Crystal; Symmetry; Method; Remark; Excess enthalpy over a mechanical mixture of P4̄m2 SnSiS₄ and P4̄m2 TiSiS₄ [meV/atom]
TiSn₃Si₄S₁₆; #119; PBE+D3(BJ); doubtful: the cell and its end members may not have kept one structure; 4.356